DFT results

With r2SCAN meta-GGA, we obtain for a (010)-oriented surface of sodium orthovanadate (No. 31) a γ_surf of 0.42 J/m². With r2SCAN meta-GGA, we obtain for HfTi2N3 (No. 194) a density of 8.54 g/cm^3, an energy relative to competing phases of 81 meV per atom, an atomization energy per atom of 6.87 eV atom⁻¹ and a DOS at the Fermi level of 0.32 per eV per atom. With r2SCAN meta-GGA, we obtain for a (100)-oriented surface of Zr3TeO8 (No. 14) a VBM depth below vacuum of 6.23 eV. With RPBE, we obtain for the (001) surface of Mg2Cr8Pd9Pt4Ag (P4/mmm) a DFT (RPBE) adsorption energy for O* of 0.39 eV, an E_ads of CO (RPBE) of -1.09 eV and an E_ads(O) − E_ads(CO) (RPBE) of 1.49 eV. With r2SCAN meta-GGA, we obtain for Fe4B3 (No. 71) a maximum on-site magnetic moment of 1.94 Bohr magnetons, a magnetization of 1.32 T, a magnitude of the spin polarization at the Fermi level of 11 % and an energy of the lowest non-ferromagnetic order relative to the ferromagnetic state of 24 meV per magnetic atom. Calculations on MgSeO3·3H2O (No. 198) with r2SCAN meta-GGA yield a density of 2.53 g/cm^3, an energy relative to competing phases of 18 meV per atom and an atomization energy per atom of 3.83 eV atom⁻¹. With r2SCAN meta-GGA, we obtain for UMgPt6 (No. 123) a magnetization M of 0.00 μB/atom. Calculations on LaPd5Al2 (I4/mmm) with r2SCAN meta-GGA yield a magnetization M of 0.00 μB/atom.